First-principles data

Mg$_2$Zn$_3$S$_4$Te [R3m, No. 160], +1.5% biaxial strain in the (0001) plane, other dimensions held
functional: LDA
strain energy per atom: 4.456 meV/atom
average in-plane stress (tensile positive): 2.092 GPa

Ga2S3 [Imm2], +1% biaxial strain in the (001) plane, other dimensions held
functional: GGA-PBEsol
strain energy per atom: 0.893 meV/atom
average in-plane stress (tensile positive): 0.919 GPa

LiScNiSi [F-43m, No. 216], +2.4% biaxial strain in the (001) plane
functional: GGA-PBEsol
strain energy per atom: 9.643 meV/atom
average in-plane stress (tensile positive): 4.913 GPa

HfTiRu$_2$ [Fm-3m, No. 225], +2.4% biaxial strain in the (001) plane, other dimensions held
functional: SevenNet-0 (machine-learned potential)
strain energy per atom: 23.16 meV/atom
average in-plane stress (tensile positive): 9.225 GPa

φ-AgIn$_2$, -3% biaxial strain in the (001) plane, other dimensions held
functional: PET-MAD-S 1.6 (machine-learned potential)
strain energy per atom: 16.61 meV/atom
average in-plane stress (tensile positive): -4.260 GPa

BaAs$_3$ [C2/m, No. 12], +1.6% biaxial strain in the (001) plane, other dimensions held
functional: HSE
strain energy per atom: 4.264 meV/atom
average in-plane stress (tensile positive): 1.491 GPa

Cd$_3$Zn$_2$Te$_5$ [R3m, No. 160], +3% uniaxial strain along [11-20], other dimensions held
functional: GGA-PBEsol
strain energy per atom: 5.846 meV/atom
uniaxial stress (+ tensile, − compressive): 1.931 GPa

wolframite-type GaTaO4 [P2/c], +1% uniaxial strain along [100], other dimensions held
functional: MACE-MPA-0 (machine-learned potential)
strain energy per atom: 1.017 meV/atom
uniaxial stress (+ tensile, − compressive): 2.937 GPa